Simulation summary

formula & space group & case & method & remark & result \\
\hline
MnNi4Ge & - & slab model of the (100) surface, about 11 Å thick (on the ordered crystal's own axes) & DFT-PBEsol & - & WF 4.60 eV \\
platinum diselenide & R-3m, No. 166 & Bi-on-Pt substitution, 1 in 8 & SOGGA11 & - & theoretical HOMO-LUMO gap 0.000 eV \\
Pt6SnPb & P4/mmm, No. 123 & - & rSCAN & doubtful: it includes the strain energy of another functional's geometry & excess enthalpy over a mechanical mixture of Pm-3m Pt3Sn and Pm-3m Pt3Pb 1.173 meV/atom \\
Zr3Ru2NiGa3 & P-62m, No. 189 & (10-10) surface, 12.3 Å film & DFT-HSE06 & - & electronic DOS in a window of about ±0.2 eV centered on the Fermi energy 0.553 states/eV per atom \\
Zr3Mn3Ge2Si & P-62m & - & DFT (LDA) & - & magnetization M 0.78 μB/atom \\
V4Rh5 & I4/mmm, No. 139 & - & PET-OMat-S (machine-learned potential) & - & lowest zone-center optical phonon frequency (negative if imaginary) 61.12 cm^-1 \\
Cd3ZnSe3Te & Cm & (010) surface, 4.3 Å film & DFT-r2SCAN & - & IP 6.07 eV \\
Mo4SSe5Te2 & P3m1, No. 156 & neutral vacant Mo site (site 3 of 4), 36-atom cell & rev-vdW-DF2 & - & net spin magnetisation per cell 0.007 μ_B; maximum site-projected spin moment 0.001 μ_B \\
Ba2IrO4 & I4/mmm, No. 139 & Te-on-Ir substitution, 1 in 5 & DFT-HSE06 & - & energy of substitution -0.72 eV \\
AuI & C2/m & sheet, 2 layers & MS0 & - & CBM effective mass 1.51 mₑ \\
Au2CuSn3 & P6_322, No. 182 & (11-20) surface, 3.7 Å film & DFT-PBEsol & - & surface formation energy 0.65 J m-2 \\
Hf3ZrC4 & Pm-3m, No. 221 & neutral vacant Hf site, 32-atom cell & mBEEF & doubtful: the cell's symmetry or starting geometry may have kept it from a lower structure & electronic DOS in a window of about ±0.4 eV centered on the Fermi energy 0.236 states/eV per atom \\
NaSrAs & F-43m, No. 216 & neutral vacant Sr site, 24-atom cell, from the pure elements & BEEF-vdW & - & energy of formation 3.97 eV \\
CoPdNi4 & P3m1 & (11-20) surface, 6.3 Å film & HSEsol & doubtful: it includes the strain energy of another functional's geometry & surface formation energy 1.66 J m-2 \\
Hg3Zn4Te7 & P1, No. 1 & Ga-on-Zn substitution (site 2 of 4), 1 in 8 & PET-MAD-S 1.6 (machine-learned potential) & - & energy of substitution 0.37 eV \\
La2AuIn8 & P4/mmm, No. 123 & Ba-on-La substitution, 1 in 8 & optB88-vdW & doubtful: it includes the strain energy of another functional's geometry & energy of substitution 0.44 eV \\
Ca3Ag2 & P4/mbm & (101) surface, 11.4 Å film & MS0 & - & WF 2.94 eV \\
Hf2Zr3Rh3 & Immm, No. 71 & - & DFT-r2SCAN & - & a-axis lattice constant 3.401 Å; b 4.729 Å; unit-cell edge length c 18.54 Å; density ρ 10.46 g/cm3; mean nearest-neighbor separation 2.787 Å; shortest interatomic contact 2.779 Å \\
CaSb & P-62m, No. 189 & Si-on-Sb substitution (site 2 of 2), 1 in 18 & optB86b-vdW & doubtful: it includes the strain energy of another functional's geometry & energy of substitution 1.52 eV \\
In5GaP4As2 & P3m1, No. 156 & neutral H in an interstitial position, 36-atom cell, from the pure elements & MACE-MPA-0 (machine-learned potential) & - & energy of formation 0.89 eV \\
Pt2In3 & P-3m1, No. 164 & (10-10) surface, 11.8 Å film & DFT (LDA) & doubtful: it includes the strain energy of another functional's geometry & surface formation energy 1.60 J m-2 \\
Ca3RuO6 & R-3, No. 148 & neutral Cu in an interstitial position, 40-atom cell & DFT-PBEsol & - & net spin magnetisation per cell 9 μ_B; maximum site-projected spin moment 1.346 μ_B \\
InGa3Al2As6 & C2, No. 5 & - & TASK & - & theoretical direct gap E_g,dir 1.935 eV \\
Sr2NiPdIn2 & Pmn2_1, No. 31 & - & SevenNet-l3i5 (machine-learned potential) & - & excess enthalpy over a mechanical mixture of Pnma SrPdIn and Pnma SrNiIn -4.421 meV/atom \\
VTe2H & R3m, No. 160 & - & PBEsol+DMFT & - & maximum PM-phase persistent d-shell moment 0.000 μ_B; max. d-shell μ_inst 1.817 μ_B \\
Ge3Si7C2 & Cm, No. 8 & B-on-C substitution (next to 2 Ge and 2 Si), 1 in 6 & GFN1-xTB (tight binding) & - & electronic DOS in a window of about ±0.4 eV centered on the Fermi energy 0.158 states/eV per atom \\
SrMg2Ag2Sn2 & R-3m, No. 166 & neutral Mg antisite on the Sr site, 28-atom cell & DFT-PBEsol & - & electronic DOS in a window of about ±0.4 eV centered on the Fermi energy 0.274 states/eV per atom \\
CsCl-type RhIn & Pm-3m & Pb substituting for Rh, 1 in 16 & DFT-HSE06 & - & energy of substitution 4.12 eV \\
CuHf2Bi3 & P-4m2 & neutral Bi vacancy (5-fold site), 24-atom cell, from the pure elements & DFT-PBEsol & - & energy of formation 2.55 eV \\
Y4PdZn2Al & R-3m, No. 166 & (10-10) surface, 5.7 Å film & DFT-HSE06 & - & theoretical VBM–CBM gap 0.00 eV \\
Hg3Zn2Te5 & C2, No. 5 & - & HISS & - & theoretical direct gap E_g,dir 1.032 eV \\
cubic antiperovskite Ca3SnO & - & P-on-Sn substitution, 1 in 8 & DFT-r2SCAN & - & theoretical HOMO-LUMO gap 0.000 eV \\